Computed values

* AlN (aluminum nitride) (P6₃mc, No. 186), ordered Mn-for-Al substitution (1 per 8 Al sites), wurtzite-type, modeled with an uncharged Al₇MnN₈ cell in space group P3m1: DFT-r2SCAN (remark: good to about 1 Å³) misfit volume per Mn solute atom with respect to the pure host 2.9 Å³